Calculated properties

Task: estimate the PW6B95-D3(BJ)//ωB97X-D3(BJ) result for the product complex of the gas-phase protolysis Rh(MeCp)(chd) + CH3SH → Rh(CH3S)(chd) + MeCpH (singlet; MeCpH: 1-methylcyclopentadiene, chd: 1,3-cyclohexadiene) (remark: not checked against measurements).
Answer: H(298 K) − ΣH(free reactants, 298 K) 27.2 kJ/mol

Q: What does PW6B95-D3(BJ)//ωB97X-D3(BJ) give for the reactant complex of the gas-phase ligand exchange ScCp2Cl + AlH3 → ScHCpCl + AlH2Cp (singlet) (remark: not checked against measurements)?
A: The H(298 K) − ΣH(free reactants, 298 K) is -164.1 kJ/mol.

Q: What does PW6B95-D3(BJ)//ωB97X-D3(BJ) give for an intermediate in the gas-phase ligand-exchange reaction WBr5 + BCl3 → WBr4Cl + BBrCl2 (doublet, with both the old and the new bonds) (remark: not checked against measurements; strong spin-orbit coupling is left out)?
A: The H(298 K) − ΣH(free reactants, 298 K) is -3.4 kJ/mol.

Task: estimate the r2SCAN-D4//ωB97X-D3(BJ) result for the entrance-channel complex of the gas-phase WH2(O)F2 + BH3 → WH3(O)F + BH2F exchange reaction (singlet) (remark: not checked against measurements).
Answer: H(298 K) − ΣH(free reactants, 298 K) -112.5 kJ/mol

Q: What does PBE0-D3(BJ)//ωB97X-D3(BJ) give for the pre-reaction complex of the gas-phase protolysis In(CH3O)2F + CH3OH → In(CH3O)3 + HF (singlet) (remark: not checked against measurements)?
A: The H(298 K) − ΣH(free reactants, 298 K) is -78.4 kJ/mol.

Q: What does r2SCAN-D4//ωB97X-D3(BJ) give for the precursor complex for gas-phase oxidative addition, Ir(Me-amd)(CO)2 + SiH2Cl2 → IrH(Me-amd)(SiHCl2)(CO)2 (singlet; Me-amd: N,N'-dimethylacetamidinate) (remark: not checked against measurements)?
A: The H(298 K) − ΣH(free reactants, 298 K) is -21.6 kJ/mol.

Task: estimate the PW6B95-D3(BJ)//ωB97X-D3(BJ) result for the reactant complex of the gas-phase protolysis Sc(Me-amd)Cp2 + N2H4 → Sc(NH2NH)Cp2 + HMe-amd (singlet; HMe-amd: N,N'-dimethylacetamidine, Me-amd: N,N'-dimethylacetamidinate) (remark: not checked against measurements).
Answer: H(298 K) − ΣH(free reactants, 298 K) -43.5 kJ/mol

Q: What does ωB97M-V//ωB97X-D3(BJ) give for the product complex of the gas-phase ligand exchange MoO2(acac)2 + SiH2Cl2 → MoO2(acac)Cl + SiH2ClOC(CH3)(CHC(CH3)(O)) (singlet; acac: acetylacetonate) (remark: not checked against measurements)?
A: The H(298 K) − ΣH(free reactants, 298 K) is -35.2 kJ/mol.